First-principles data

We ran r²SCAN+U and HSE06 on åkermanite-type Ba2MnGe2O7 and found that its static dielectric constant is 9.
When LaCuTe2 (P2/m) is calculated with r²SCAN+rVV10, the highest phonon frequency is 175 cm-1, the highest longitudinal phonon frequency at gamma is 170 cm-1, the mean phonon frequency is 106 cm-1, the Debye temperature of the mean phonon frequency is 203 K, the widest phonon gap is 0 cm-1 and the zero point energy is 19.7 meV/atom.
When CsZn4As3 (P4/mmm) is calculated with r²SCAN, the energy above hull is 0.0 meV/atom, the cohesive energy is 2.30 eV/atom and the density is 5.52 g/cm³.
We ran r²SCAN+SOC on SrBiCuSe3 (P2_1/m, no. 11) (remark: The undoped crystal's own electrons and holes change the coefficient by 10 μV/K or more up to 10¹⁸ per cm³ at 300 K, up to 10¹⁹ at 600 K and up to 10²⁰ at 900 K, and the second set's often at heavier doping and lower temperature too. Those values, of which some even have their sign reversed, hang on the gap, and on giving electrons and holes the same relaxation time. r2SCAN usually makes a gap too narrow. HSE06 gives these bands a gap of 0.93 eV) and found that its undoped conductivity over relaxation time (300 K) is 0.0076 ×10¹⁸ per Ω m s, its undoped conductivity over relaxation time (600 K) is 0.42 ×10¹⁸ per Ω m s and its undoped conductivity over relaxation time (900 K) is 1.7 ×10¹⁸ per Ω m s.
When conduction-band electrons in rhombohedral Sb2Se3 is calculated with r²SCAN+SOC (remark: The undoped crystal's own electrons and holes change the coefficient by 10 μV/K or more up to 10¹⁸ per cm³ at 300 K, up to 10¹⁹ at 600 K and up to 10¹⁹ at 900 K, and the second set's often at heavier doping and lower temperature too. Those values, of which some even have their sign reversed, hang on the gap, and on giving electrons and holes the same relaxation time. r2SCAN usually makes a gap too narrow. HSE06 gives these bands a gap of 0.19 eV), the highest power factor over relaxation time (with a coefficient of at least 100 microvolt per K, 300 K) is 1.4 ×10¹⁰ W/(m K² s) and the highest power factor over relaxation time (with a coefficient of at least 100 microvolt per K, 600 K) is 9.3 ×10¹⁰ W/(m K² s).
We ran r²SCAN on Na2ZnSiO4 (Pc, no. 7) (at 300 K) and found that its median free path (heat carriers) is 54 nm, its median speed (heat carriers) is 3.3 km/s and its median lifetime (heat carriers) is 14 ps.
We ran r²SCAN on SrTaO2N (Ima2) (remark: has imaginary modes; without LO-TO splitting) and found that its highest zone-center phonon frequency is 983 cm-1.
We ran r²SCAN+SOC on holes in MoP4 (C2/c) (remark: The undoped crystal's own electrons and holes change the coefficient by 10 μV/K or more up to 10²⁰ per cm³ at 300 K, up to 10²⁰ at 600 K and up to 10²⁰ at 900 K, and the second set's often at heavier doping and lower temperature too. Those values, of which some even have their sign reversed, hang on the overlap, and on giving electrons and holes the same relaxation time. r2SCAN can close a real gap. HSE06 gives these bands a gap of 0.03 eV) and found that its Seebeck coefficient at 600 K (doping 1e+18 per cm³) is -18 μV/K, its Seebeck coefficient at 600 K (doping 1e+19 per cm³) is -17 μV/K, its Seebeck coefficient at 600 K (doping 1e+20 per cm³) is 0 μV/K and its Seebeck coefficient at 600 K (doping 1e+21 per cm³) is 45 μV/K.